According to PBEsol ΔSCF on r2SCAN geometries, the In_Hf–Zr_Hf center in monoclinic hafnia (charge -1, atom: Zr with 7 O at 2.01 to 2.28 Å, part of the defect) (remark: such values missed their lab check, which had only other elements) has a Zr 3d core-level binding energy shift relative to substitutional Zr on the Hf site in charge state 0 of -0.28 eV.